crystal, case, functional, result
bimolecular gas-phase exchange In(C2H5)2F + Zn(C2H5)2 → In(C2H5)3 + Zn(C2H5)F, -, ωB97X-D3(BJ), "entropy of activation at 298 K and 1 bar from the separated reactants, singlet pathway -200.9 J/(mol K); ΔZPE‡, singlet, vs. separated reactants 2.7 kJ/mol"
gas-phase ligand exchange Rh(hfac)(CO)2 + BH3 → RhH(CO)2 + BH2OC(CF3)(CHC(CF3)(O)), hfac: hexafluoroacetylacetonate, ωB97X-D3(BJ), entropy of the singlet transition state for step 2 of 2 relative to the separated reactants at 298 K and 1 bar -151.1 J/(mol K); vibrational zero-point term in H(TS) − H(separated reactants) for elementary step 2 of 2 along the singlet route 9.8 kJ/mol
bimolecular gas-phase exchange ReF6 + BCl3 → ReClF5 + BCl2F, -, ωB97X-D3(BJ), "transition-state entropy at 298 K and 1 bar (relative to the separated reactants, doublet path, step 2 of 2) -170.0 J/(mol K); zero-point contribution to the transition-state enthalpy (relative to the separated reactants, doublet path, step 2 of 2) 7.0 kJ/mol"
bimolecular gas-phase exchange WOF4 + Al(C2H5)3 → WO(C2H5)F3 + Al(C2H5)2F, -, ωB97X-D3(BJ), entropy of the singlet transition state for step 2 of 2 relative to the separated reactants at 298 K and 1 bar -192.6 J/(mol K); vibrational zero-point term in H(TS) − H(separated reactants) for elementary step 2 of 2 along the singlet route 8.2 kJ/mol
Co(acac)2 + SiCl4 → Co(acac)Cl + SiCl3OC(CH3)(CHC(CH3)(O)) (gas phase), acac: acetylacetonate, ωB97X-D3(BJ), "transition-state entropy at 298 K and 1 bar (relative to the separated reactants, quartet path, step 2 of 2) -176.8 J/(mol K); zero-point contribution to the transition-state enthalpy (relative to the separated reactants, quartet path, step 2 of 2) 2.9 kJ/mol"
vapor-phase exchange reaction [Rh(hfac)(CO)2] + AlH(CH3)2 → RhH(CO)2 + [Al(hfac)(CH3)2], hfac: hexafluoroacetylacetonate, ωB97X-D3(BJ), entropy of the singlet transition state for step 2 of 2 relative to the separated reactants at 298 K and 1 bar -185.5 J/(mol K); vibrational zero-point term in H(TS) − H(separated reactants) for elementary step 2 of 2 along the singlet route 7.3 kJ/mol